DFT results

A vanadium substitutional on Se in MgSeO4 (space group I-4) (sublattice concentration 1/8) was studied in r2SCAN, where its lattice constant a equals 5.386 Å, its lattice constant c equals 7.845 Å, its mean distance from the doped site to its 4 nearest neighbours equals 1.700 Å and its change in volume per atom equals 2.449 %. Within r2SCAN+rVV10, a neutral Si vacancy in NiSiP2 (space group P-4m2) (32-atom cell, from the pure elements) is found to have a defect formation energy of 3.07 eV. CoCuSn4(101) surface (space group P4/mmm) (slab thickness = 14.4 Å) was studied in LDA (remark: doubtful: it includes the strain energy of another functional's geometry), where its surface energy equals 0.78 J/m2. orthorhombic PtGe(110) surface (slab thickness = 6.2 Å) was studied in HSE06, where its work function equals 4.78 eV. Within HSE06, RbGeF2Cl(010) surface (space group P21/m) (slab thickness = 18.0 Å) is found to have an electron affinity of 1.92 eV. ZnSb2(100) surface (space group P43212) (slab thickness = 8.9 Å) was studied in HSE12s, where its electron affinity equals 3.91 eV. A Cd substitutional on Sc (Cd_Sc) (site 3 of 3) in Sc3In2GaN6 (space group Pm) (sublattice concentration 1/12) was studied in LDA (remark: doubtful), where its net spin moment of the cell equals 0.004 μB and its largest spin moment on one atom equals 0.001 μB. Within r2SCAN+rVV10+SOC, a neutral Ga-on-In antisite (Ga_In) in famatinite-type In0.25Ga0.75N (32-atom supercell, referenced to the pure elements) (remark: doubtful: it includes the strain energy of another functional's geometry) is found to have a defect formation energy of -1.03 eV. Within HISS, a neutral Mg vacancy defect (v_Mg) (next to 10 Mg and 2 Zn) in Mg14ZnSi (space group P-6m2) (calculated in a cell of 32 atoms) is found to have a density of states within about 0.4 eV of the Fermi level of 0.329 states/eV per atom. WRuNiSi3 (space group R3m) was studied in MACE-MPA-0 (machine-learned potential), where its energy of formation equals -0.15 eV/atom. A Zn substitutional on Sn (Zn_Sn) in ordered Ti2CGe0.5Sn0.5 (space group P-6m2) (sublattice concentration 1/4) was studied in LDA, where its density of states within about 0.4 eV of the Fermi level equals 0.416 states/eV per atom. Y2CoAl(110) surface (space group P4/mmm) (slab thickness = 4.8 Å) was studied in HSE06, where its calculated band gap equals 0.00 eV. CoNi2InSb(11-20) surface (space group P-6m2) (slab thickness = 4.1 Å) was studied in PBEsol, where its surface energy equals 1.27 J/m2. Within r2SCAN+D3(BJ), Ti2N(10-11) surface (space group P-31m) (slab thickness = 6.5 Å) is found to have a work function of 2.94 eV. Ca2YAu3(010) surface (space group Cmmm) (slab thickness = 7.6 Å) was studied in PBEsol, where its surface energy equals 0.73 J/m2. Within PBEsol+DMFT, NbSe3 (space group P21/m) is found to have a calculated band gap of 0.00 eV.